First-principles data

1. pair of neutral Be and Xe atoms in vacuum, state: lowest found, energy reference: free atoms: scalar-relativistic Hartree-Fock (remark: not checked against measurements) E_int at R = 1.5 Å 11.75 eV, E_int at R = 1.6 Å 8.573 eV, E_int at R = 1.8 Å 4.873 eV, E_int at R = 2 Å 3.163 eV, E_int at R = 2.2 Å 2.155 eV, E_int at R = 2.4 Å 1.496 eV
2. in-plane Mo_Se + V_Se pair in a suspended 2H-MoSe2 monolayer: HSE06 (remark: may be a broken-symmetry spin state; such sites, shapes and spins missed their lab check) N_↑ − N_↓ (q = -1) 1 μ_B
3. 4H-silicon carbide, nearest-neighbor V_Si–P_Si pair, 4H polytype, charge -2, spin 1/2, on the hexagonal site of Si and the quasi-cubic site of Si, about C1 symmetry, nucleus: Si with 4 C at 1.83 to 1.91 Å, 1.83 Å from the atom with the most spin, the higher in isotropic coupling's size of 2 such: r2SCAN on HSE06 geometries (remark: the isotropic part lacks core polarization) Fermi-contact hyperfine coupling a for silicon-29 29.1 MHz, axial spin-dipolar term b of the ²⁹Si A-tensor (A∥ = a_iso + 2b) 1.11 MHz
4. O migration at Rh(100) (toward the bulk), 10.4 O/nm² (6/cell), weakest-bound adatom, surface → subsurface (≤ 2.15 Å deep), most stable site of each, rest on the surface: r2SCAN+rVV10 on rescaled rev-vdW-DF2 geometries (remark: not checked against measurements; the layer reconstructs the surface, and other reconstructions may be lower) zero-point-exclusive overall barrier height 1.11 eV
5. AlN(10-10), with one F on each top Al and one H on each top N, after adsorbing 8.6 HF per nm², surface area of 0.93 nm² per cell: r2SCAN+rVV10 (remark: a rebuilt layer, which a real surface needn't reach) mean Bader charge before the modification, lifted surface Al bonded to 2 F of the added atoms 2.53 e, mean Bader charge after the modification, lifted surface Al bonded to 2 F of the added atoms 2.62 e, mean d(Al–N) of intact back bonds before modification (lifted surface Al bearing 2 added F) 1.893 angstrom, d_avg of uncleaved aluminum–nitrogen back bonds once the surface is modified (lifted surface Al carrying 2 added F) 1.987 angstrom
6. In- and Ta-codoped o-HfO2 (Pca2₁), In at 6.25% and Ta at 6.25% of the cation sublattice, fully relaxed, single Hf28In2Ta2O64 SQS: PBEsol (remark: not checked against measurements) ε∞ (mean) 5.20
7. pentatitanium trisilicide [P6_3/mcm], Zn_Si center: r²SCAN atomic magnetic moment of zinc 0.0 μ_B, defect relaxation volume 2.2 Å^3, shortest zinc-titanium distance 2.59 angstrom, shortest zinc-silicon distance 2.99 angstrom
8. MgF2(110), ligand transfer F* + Hhfac → hfac* + HF, which hands hfac to a top Mg atom (originally bonded to 5 F), 1.58 nm² cell: RPBE//r2SCAN+rVV10 (remark: r2SCAN+rVV10 missed its lab check on barriers; a lower path may exist; the products lie above the transition state; the saddle covers only part of the step) activation barrier from the start of the path 0.31 eV, TS energy relative to separated reactants 0.11 eV
9. Ru(CH2CHCHCH)(PhEt) adsorbed on Ru(0001), PhEt: ethylbenzene: r2SCAN+rVV10//rev-vdW-DF2 (remark: the same calculation in rev-vdW-DF2 missed its lab check) formation energy referenced to solid Ru and gas-phase CH4 and H2 10.55 eV
10. amorphous Al2O3 with 7.2 OH per nm², F atom (bonded to B; accepting an H bond from O; one of 3 alike) of intact adsorbed BF3, coverage 0.90 per nm²: r2SCAN+rVV10 (remark: one small patch, and a learned potential made the glass; the surface is metastable, as it has a lower form; a bond of the surface opens) length of the F–B bond 1.38 angstrom, length of the hydrogen bond accepted from oxygen, measured between H and the acceptor 2.03 angstrom, vertical position with respect to the top non-H surface atom prior to adsorption 0.3 angstrom
11. Sr- and Mo-codoped o-ZrO2 (Pca2₁), Sr at 3.12% and Mo at 3.12% of the cation sublattice, zero external stress, one Zr30SrMoO64 SQS supercell, one domain, index 1 for the long axis and 3 for the polar axis, pointing along P relative to fluorite: r2SCAN+rVV10 (remark: not checked against measurements) stiffness coefficient C44 82 GPa, stiffness coefficient C55 80 GPa, stiffness coefficient C66 116 GPa
12. a-In-Ga-O (In:Ga = 3:1) containing an O_i defect, peroxide configuration when the defect charge is 0, one O coordinated by Ga (2.04 Å) and In (2.14 Å), the other by three In (2.16, 2.32, 2.40 Å): DD-PBE0 (remark: a learned potential made the glass; not checked against measurements, and a related check on crystals missed; a single hole may be bound too weakly; one site in one model) effective Hubbard correlation energy U of the defect -1.07 eV
13. the aqueous cleavage of the Ge-Si bond of GeH2(SiH3)-SiH3 (a cluster model of SiGe) by OH⁻, 3 further explicit waters, etchant at 1 mol/L, direct path with no adduct: PBE0-D3(BJ)/SMD//B3LYP-D4 (remark: this method missed its lab check; no saddle was found, so a constrained structure stands in for it) ΔG_TS1 vs. isolated reactants (Ge-O forms, Ge-Si breaks, H transfer, 25 °C) 125.1 kJ/mol
14. trimolybdenum silicide [Pm-3n], 0.2 at% Si above stoichiometry: r2SCAN + transition-state theory with r2SCAN vibrations (remark: this method missed its lab check on diffusion in compounds; a lower path may exist) local Arrhenius slope at 300 °C, as an activation energy, of the net-transport (not tracer) diffusivity of Si 3.04 eV, log10 of the mass-transport (non-tracer) diffusion coefficient of Si in cm²/s at 100 °C -45.9, log10 of the mass-transport (non-tracer) diffusion coefficient of Si in cm²/s at 300 °C -31.6, log10 of the mass-transport (non-tracer) diffusion coefficient of Si in cm²/s at 400 °C -27.6, D0 of Si for net transport (not tracer diffusion) 1e-05 cm²/s, activation volume for net-transport (non-tracer) diffusion of Si 0.77 atomic volumes
15. the reaction HF* → F* + H* on Si-terminated TaSi2(10-12): harmonic transition-state theory on r2SCAN+rVV10//rev-vdW-DF2 (remark: the same calculation in rev-vdW-DF2 missed its lab check on barriers) log10 k_fwd (s⁻¹) at 200 °C 11.1, log10 k_fwd (s⁻¹) at 300 °C 11.1, log10 k_fwd (s⁻¹) at 400 °C 11.1, log10 of the site-normalized backward rate constant in s⁻¹ at unit coverages, 300 °C -0.7, log10 of the reactive sticking probability at 300 °C -0.9
16. production of CHF2⁻ plus CF3 by dissociative attachment of a free electron to vapor-phase C2HF5, parent molecule: pentafluoroethane: ωB97M-V//ωB97X-D3(BJ) (remark: not checked against measurements) 0 K thermochemical threshold energy 3.38 eV
17. interstitial H near the interface of Si0.5Ge0.5 on Si(001) with the Si0.5Ge0.5 coherently strained, depth 1.4 Å in Si0.5Ge0.5 from interface 1, 1 Ge + 1 Si neighbours for q = +1, 1 Si for q = -1: TASK (remark: one site in one model; its depth differs with its charge; the same calculation in HSE06 missed its lab check) effective correlation energy U_eff at charge state 0 -0.42 eV
18. sodium in place of an titanium atom in amorphous Ti42Si8N50, arithmetic mean over sites: r²SCAN (remark: not checked against measurements; a learned potential made the glass; other atoms move most in some hops; some hops don't start from their lowest state; only 2 sites gave a value; sites were chosen for an easy hop of the host's atom) Q − Q_self for the vacancy hop, with Ti as the self-diffusing atom (barrier difference less binding) -0.21 eV
19. Bi single atom on defective free-standing 1H-MoSe2 monolayer with a seven-atom vacancy (1 Mo + its 6 Se neighbours), at its landing site: r2SCAN+rVV10 (remark: this method missed its lab check) magnitude of z relative to the sheet midplane 0.00 angstrom
20. tungsten [Im-3m], Se substituting for W at the (112) coherent twin boundary: r²SCAN QTAIM charge of Se in the site adjacent to the fault plane -0.78 e, dNN(Se), site closest to fault plane 2.723 angstrom, Bader charge of Se far from the fault -0.75 e, distance between Se and its closest neighboring atom, far from the fault 2.76 angstrom, relaxation volume far from the fault -0.1 Å^3
21. indium gallium zinc oxide [R3m], Mg_In center, ordered approximant, net defect charge -1 e, 1×10²⁶ defects/m³, e-ph scattering omitted: HSE06 (partly with r2SCAN force constants) + T-matrix and Boltzmann transport (remark: the same calculation in r2SCAN missed its lab check on dopants that give free carriers; the defect's scattering is probably a little low; the real, disordered material conducts heat much less well) mode-averaged phonon-defect scattering rate at ν = 0.5 THz 0.014 ns⁻¹, mode-averaged phonon-defect scattering rate at ν = 1 THz 0.21 ns⁻¹, mode-averaged phonon-defect scattering rate at ν = 1.5 THz 0.97 ns⁻¹, mode-averaged phonon-defect scattering rate at ν = 2 THz 2.3 ns⁻¹, mode-averaged phonon-defect scattering rate at ν = 3 THz 26 ns⁻¹, mode-averaged phonon-defect scattering rate at ν = 4 THz 35 ns⁻¹
22. initially clean Cu(110) after adsorption of 2.8 F atoms per nm², surface area of 0.72 nm² per cell: r2SCAN+rVV10 (remark: from a provisional projection) ICOHP(F-Cu), mean for added F bonded to 2 Cu -1.62 eV, ICOBI-derived mean bond order of F–Cu bonds formed by added F having 2 Cu in the first coordination shell 0.17
23. a 5-layer stack of WSe2 in AbA BcB CaC BcB AbA stacking, sites lettered from the bottom, anions in capitals: HSE06 on r2SCAN+rVV10 geometries (remark: not checked against measurements) mean electrostatic potential at the atomic positions in layer 2 referenced to that in layer 1 (bottom layer counted first) -37.1 mV, mean electrostatic potential at the atomic positions in layer 3 referenced to that in layer 2 (bottom layer counted first) -44.6 mV, mean electrostatic potential at the atomic positions in layer 4 referenced to that in layer 3 (bottom layer counted first) 44.5 mV, mean electrostatic potential at the atomic positions in layer 5 referenced to that in layer 4 (bottom layer counted first) 37.1 mV
24. freestanding Ga2O3 membrane with (100) faces and 6 cation layers, taken from the β polymorph (C2/m), pristine surface, indexed using lattice parameters 12.2, 3.0 and 5.8 Å: one-shot HSE06 on r2SCAN+rVV10 orbitals and geometries (remark: this method missed its lab check; the k-mesh can miss a band edge) IP (bulk VBM, average of both sides) 8.18 eV
25. HfCp2Cl2 adsorbed on amorphous Si3N4 with 4.3 NH2 and 4.3 NH per nm², molecular adsorbate, areal density 0.86 nm⁻²: ωB97M-V//r2SCAN+rVV10 (remark: not checked against measurements; one small patch, and a learned potential made the glass; the surface is metastable, as it has a lower form) binding energy to the surface (negative if bound) -1.07 eV
26. Si–Sn bond oxidation by peracetic acid in water (SiF3–SnH3 cluster model of SiGeSn), 3 extra explicit H2O, [etchant] = 1 M, multistep oxidation pathway: ωB97M-V/SMD//B3LYP-D4 (remark: this method missed its lab check) Gibbs free energy of activation ΔG‡ at 25 °C for the greatest climb from the reactants or any previously reached minimum 41.0 kJ/mol, log10 k (Eyring, per bond, k in s⁻¹, 25 °C, 1 M etchant) 5.6, log_10 of the per-bond second-order Eyring rate constant (M⁻¹ s⁻¹) at 25 °C in the dilute limit 5.6
27. hafnon (hafnium silicate), C_O center: r2SCAN with HSE06 band edges (remark: the host's gap may be too narrow) (-1/0) thermodynamic transition level above the valence band edge 3.58 eV, (-1/0) thermodynamic transition level below the conduction band edge 3.67 eV, (-2/-1) thermodynamic transition level above the valence band edge 4.66 eV, (-2/-1) thermodynamic transition level below the conduction band edge 2.58 eV
28. Ti(NMe2)4 adsorbed on a free monolayer of MoS2, molecular adsorbate, areal density 0.72 nm⁻²: r2SCAN+rVV10 (remark: not checked against measurements) binding energy to the surface (negative if bound) -0.69 eV
29. otherwise H-terminated Si(001)-(2×1), reaction SiH2* → Si* + H2(g) (elimination from an adsorbed fragment; the group's H leaves with one of its own H atoms) bridging neighbouring atoms of two dimers in one row (Si and Si), A = 2.36 nm² per surface cell: r2SCAN+rVV10 (remark: not checked against measurements) reaction energy to the separated products 1.30 eV, ΔEr to the adsorbed product state, prior to desorption 1.29 eV, energy of desorption of the gaseous product 0.02 eV
30. the reaction CH3NH2* → CH3NH* + H* on Si-terminated hexagonal MoSi2(10-11): RPBE//rev-vdW-DF2 transition-state energy relative to the adsorbed reactant 1.00 eV, transition-state energy referenced to the vapour-phase reactant 0.36 eV
31. marcasite-type cobalt diarsenide, geometry optimized at the r²SCAN level, axis convention c < a < b: r2SCAN + Boltzmann transport with a constant mean free path (remark: this method missed its lab check; a component's sign depends on the scattering that is assumed; so anisotropic that a polycrystal's value can lie far from the mean) low-field ordinary Hall constant at 295 K for a field applied along the a direction (positive if hole-like) 0.274 ×10⁻¹⁰ m³/C, ordinary RH (B ∥ b, B → 0, 295 K) 0.030 ×10⁻¹⁰ m³/C, ordinary part of the weak-field Hall coefficient at 295 K for H//c (RH < 0 if electron-like) -1.56 ×10⁻¹⁰ m³/C, ordinary Hall effect (OHE) coefficient averaged over orientations at 295 K (weak field, negative for electrons) -0.419 ×10⁻¹⁰ m³/C
32. (110) face of bare tantalum, ordered monolayer of the carboxylic acid C9H18O2 (R-COOH → RCOO* + ½ H2, R = octyl), surface density 5.21 molecules per nm², 2 in each cell: BEEF-vdW on rev-vdW-DF2 geometries (remark: this kind of calculation missed its lab check; such changes were mostly too negative; a carboxylate has bent over, and binds through its carbon too) work function difference (coated minus uncoated) -1.49 eV